First-principles data

We ran r²SCAN, from the Fermi surface on Sc3S4 (space group R-3m) and found that its ⟨ωp⟩ is 2.51 eV.

When Sc3HfN4 (space group Cmmm) is calculated with r²SCAN, from the Fermi surface, the ⟨ωp⟩ is 5.15 eV.

We ran r²SCAN+rVV10, from the Fermi surface on Ca1 In3 N4 (space group #215) and found that its ⟨ωp⟩ is 0.98 eV.

When rock-salt InSe (space group Fm-3m) is calculated with r²SCAN, from the Fermi surface, the ⟨ωp⟩ is 6.53 eV.

When 1T-GeTe2 (space group #164) is calculated with r²SCAN+D4, from the Fermi surface, the ⟨ωp⟩ is 4.55 eV.

We ran r²SCAN, from the Fermi surface on Hf1 Li1 Mg1 (space group #129) and found that its ⟨ωp⟩ is 3.58 eV.

When Al2 Ge1 Zn1 (space group #123) is calculated with r²SCAN, from the Fermi surface, the ⟨ωp⟩ is 11.60 eV.

We ran r²SCAN+rVV10, from the Fermi surface on F4 O5 Sb3 (space group #15) and found that its ⟨ωp⟩ is 2.25 eV.

When Cu1 Ge2 (space group #225) is calculated with r²SCAN, from the Fermi surface, the ⟨ωp⟩ is 9.19 eV.

We ran r²SCAN, from the Fermi surface on filled skutterudite BaFe4P12 and found that its ⟨ωp⟩ is 1.36 eV.

We ran r²SCAN, from the Fermi surface on Al1 Cu6 Zn6 (space group #42) and found that its ⟨ωp⟩ is 5.37 eV.

We ran r²SCAN, from the Fermi surface on B2 Mn1 Mo2 (space group #127) and found that its ⟨ωp⟩ is 3.23 eV.

We ran r²SCAN+rVV10, from the Fermi surface on Na1 S2 Sn1 (space group #227) and found that its ⟨ωp⟩ is 2.94 eV.

We ran r²SCAN, from the Fermi surface on Al4 Cu1 (space group #139) and found that its ⟨ωp⟩ is 9.25 eV.

We ran r²SCAN+rVV10, from the Fermi surface on In4 S2 Se3 (space group #12) and found that its ⟨ωp⟩ is 3.70 eV.

When C2 Ta1 Ti1 (space group #194) is calculated with r²SCAN, from the Fermi surface, the ⟨ωp⟩ is 4.09 eV.

When C1 N1 Ta2 (space group #123) is calculated with r²SCAN, from the Fermi surface, the ⟨ωp⟩ is 9.39 eV.

We ran r²SCAN, from the Fermi surface on ordered AuCd0.75Zn0.25 (space group #123) and found that its ⟨ωp⟩ is 8.35 eV.

We ran r²SCAN, from the Fermi surface on Mo1 N1 O1 (space group #187) and found that its ⟨ωp⟩ is 6.52 eV.

We ran r²SCAN, from the Fermi surface on Cu3Sn (space group I4/mmm) and found that its ⟨ωp⟩ is 7.62 eV.

When O10 Sr4 Ta3 (space group #139) is calculated with r²SCAN, from the Fermi surface, the ⟨ωp⟩ is 3.73 eV.

When Bi3 Te1 (space group #164) is calculated with r²SCAN+rVV10, from the Fermi surface, the ⟨ωp⟩ is 3.66 eV.

We ran r²SCAN, from the Fermi surface on Au4 Nb1 (space group #87) and found that its ⟨ωp⟩ is 3.32 eV.

When rock salt BiSe is calculated with r²SCAN, from the Fermi surface, the ⟨ωp⟩ is 8.70 eV.